DFT results

Within r²SCAN on r²SCAN+rVV10 geometries, intact adsorbed Ti(OiPr)4 on clean (111) surface of copper (surface coverage 0.67 nm⁻²) is found to have a work function with the adsorbate of 3.05 eV.
The adsorbed product of the step NH2* → NH* + H* (earlier: NH2 is adsorbed alone) on clean (111) surface of rhodium (surface coverage 1.01 nm⁻²) was studied in r²SCAN on r²SCAN+rVV10 geometries (remark: the product may have lower forms), where its work function with the adsorbate equals 4.86 eV.